Ga3AlP4 (P-43m), Pb on Ga's site, an ordered alloy; HSE06; minimum Pb–P interatomic distance in charge state +1 2.54 Å; distance of the Pb atom from the lattice site, charge +1 0.00 Å; minimum Pb–P interatomic distance in charge state -1 2.70 Å; distance of the Pb atom from the lattice site, charge -1 0.32 Å